crystal, case, functional, remark, "doping-induced energy shift of the lowest VBM sublevel, minority spin [eV]", spectral weight of the lowest sublevel of the split VB edge for minority spin [%], dopant-induced shift ΔE of the second-lowest sublevel of the minority-spin valence-band edge [eV], minority-spin spectral weight of the second-lowest VBM sublevel [%]
4H-SiC (P63mc) doped with 7.6×10²⁰ cm⁻³ In (1.56% of the Si sublattice), "dopants: neutral and periodic, site: hexagonal, neighbors: 4 C, lattice: undoped r2SCAN, site symmetry: 3m, SOC: off", r2SCAN, "not checked against measurements; another form is close in energy, and other methods may prefer it; its carriers are neither clearly free nor bound; the valence band edge is ill-defined", -0.195, 40, 0.178, 57